Q: What does PBEsol give for ordered Hf<sub>0.5</sub>Zr<sub>0.5</sub>N (R-3m) (under biaxial strain of -2.25% in the (0001) plane, other dimensions fixed)?
A: The D(E) averaged from about 0.2 eV below to about 0.2 eV above E<sub>F</sub> is 0.290 states/eV per atom, the Fermi velocity averaged over the Fermi surface is 8.823 10⁵ m/s, the E<sub>strained</sub> − E<sub>unstrained</sub> is 25.23 meV per atom and the average in-plane normal stress (+ tensile, − compressive) is -16.13 GPa.

Task: estimate the PBEsol result for S4 Sn1 Ti1 (P-4m2).
Answer: D(E) averaged from about 0.2 eV below to about 0.2 eV above E<sub>F</sub> 0.100 states/eV per atom

Q: What does PBE give for Al1 V2 Zn1 (P4/mmm)?
A: The D(E) averaged from about 0.2 eV below to about 0.2 eV above E<sub>F</sub> is 0.727 states/eV per atom and the Fermi velocity averaged over the Fermi surface is 2.807 10⁵ m/s.

Task: estimate the PBE result for Hf1 Hg1 N1 Sb1 (P3m1) (remark: doubtful).
Answer: D(E) averaged from about 0.2 eV below to about 0.2 eV above E<sub>F</sub> 0.161 states/eV per atom and Fermi velocity averaged over the Fermi surface 2.310 10⁵ m/s

Q: What does LDA give for ordered CdSe<sub>0.75</sub>S<sub>0.25</sub> (Pm-3m) ((001)-plane biaxial strain: -1%) (remark: doubtful)?
A: The D(E) averaged from about 0.2 eV below to about 0.2 eV above E<sub>F</sub> is 0.188 states/eV per atom.

Task: estimate the rSCAN result for Bi2 La1 Li1 (P4/nmm) (remark: doubtful).
Answer: D(E) averaged from about 0.2 eV below to about 0.2 eV above E<sub>F</sub> 0.215 states/eV per atom

Task: estimate the rev-vdW-DF2 result for Cu3Au-type HfRh<sub>3</sub> ((001)-plane biaxial strain: -1.2%).
Answer: D(E) averaged from about 0.2 eV below to about 0.2 eV above E<sub>F</sub> 0.896 states/eV per atom, Fermi velocity averaged over the Fermi surface 4.272 10⁵ m/s, E<sub>strained</sub> − E<sub>unstrained</sub> 4.688 meV per atom and average in-plane normal stress (+ tensile, − compressive) -4.188 GPa

Task: estimate the r2SCAN+D3(BJ) result for Sb3InO4Se2 (Amm2).
Answer: D(E) averaged from about 0.2 eV below to about 0.2 eV above E<sub>F</sub> 0.054 states/eV per atom